DFT results

HSE06+D3 run on BaGeOTeS (P212121) finished: calculated band-gap energy = 3.01 eV
PBE run on tungsten dioxide (R3m) finished: calculated band-gap energy = 1.22 eV